cubic Rh2CuAl (space group Fm-3m) by OFR2 => DOS near E_F (about ±0.2 eV) 0.962 states/eV per atom, ⟨v_F⟩ 3.585 10⁵ m/s
rhombohedral Y4PdZn2Al (space group R-3m) by GGA-PBEsol (remark: without LO-TO splitting) => maximum zone-center phonon frequency (no LO-TO splitting) 251 cm-1
orthorhombic Hg2Tl4ClF3 (space group C222) by PET-MAD-S 1.6 (machine-learned potential) => Γ-point frequency of the computational cell's topmost phonon branch 239.9 cm-1
Hg2Zn2Se3Te (space group Cm), +2.4% biaxial strain in the (001) plane, other dimensions held by r²SCAN => lowest zone-center optical phonon frequency (negative if imaginary) 23.71 cm-1
PtCu2In (space group I-4m2) by GGA-PBEsol => single-crystal elastic constant C13 145.5 GPa, single-crystal elastic constant C33 219.9 GPa, single-crystal elastic constant C44 55.33 GPa, ħω_p (directional average) 6.819 eV, in-plane Drude plasma frequency 6.076 eV, c-axis Drude plasma frequency 8.103 eV
monoclinic Ca3La3Rh3PdPt2 (space group C2) by GGA-PBEsol (remark: doubtful: it relaxed to a cell whose proportions differ from the given one's by over 8%) => V/N 22.5 Å³ per atom
trigonal Sr2CaS3 (space group P-3m1) by GGA-PBEsol => single-crystal elastic constant C33 93.92 GPa, single-crystal elastic constant C44 45.14 GPa, Poisson's ratio ν_H in the Hill approximation 0.232, polycrystalline longitudinal sound velocity 5.520 km/s, transverse sound velocity v_t of the polycrystalline aggregate 3.261 km/s, θ_D from the mean sound velocity 366.7 K
rhombohedral CsN3 (space group R-3m) by r²SCAN (remark: doubtful: two programs disagree under PBEsol) => direction-averaged hole mass m_h (harmonic mean) 2.473 mₑ
orthorhombic ScMoN3 (space group Ama2), +3% biaxial strain in the (100) plane by rMS-RPBEl => strain energy 10.15 meV/atom, average in-plane stress (tensile positive) 3.930 GPa
trigonal In2GaN2As (space group P3m1), +3% shear strain between [1-100] and [11-20] by MACE-MPA-0 (machine-learned potential) => strain energy 2.164 meV/atom, shear stress 1.263 GPa
tetragonal RuCu7 (space group P4/mmm) by r2SCAN+SOC => ΔE_f 0.15 eV per atom
2H-WTe2, +0.8% biaxial strain in the (0001) plane by r2SCAN+rVV10 => V/N 26.0 Å³ per atom
tetragonal LiRb2TeF (space group P4/mmm) by GGA-PBEsol => θ_D from the mean sound velocity 178.9 K
orthorhombic SnGeSi4 (space group Imm2), at 2 GPa by LDA => calculated smallest valence-to-conduction band gap at the same k-point 0.187 eV
Hf2S (space group P63/mmc), -0.75% biaxial strain in the (0001) plane by rSCAN => V/N 19.1 Å³ per atom
orthorhombic SrScZn4 (space group Pmmm), on the lattice of CaScZn4 by r²SCAN => DOS near E_F (about ±0.2 eV) 0.527 states/eV per atom
Cu2AlBS4 (space group I-4) by r²SCAN => V/N 16.2 Å³ per atom
FrRbAg2Te2 (space group P-3m1) by HSE => calculated smallest valence-to-conduction band gap at the same k-point 1.201 eV
trigonal Sr2CN2F2 (space group P-3m1), -1% uniaxial strain along [1-100] by HSE => lowest zone-center optical phonon frequency (negative if imaginary) 72.18 cm-1
monoclinic Ba3SrHf2S8 (space group C2) by r2SCAN+SOC => calculated band gap 3.28 eV
rhombohedral MgGa2GeO6 (space group R3), on the lattice of MgGa2SnO6 by GGA-PBEsol => static dielectric constant ε_0 16.6
rhombohedral Ge3Sn2Se4Te (space group R3m) by PET-OMAD-S (machine-learned potential) => V/N 24.4 Å³ per atom
wurtzite AlP, +0.8% biaxial strain in the (0001) plane by GGA-PBEsol (remark: without LO-TO splitting) => maximum zone-center phonon frequency (no LO-TO splitting) 427 cm-1
tetragonal La3RhZn2 (space group P4/mmm) by r2SCAN+D3(BJ) => DOS near E_F (about ±0.4 eV) 0.801 states/eV per atom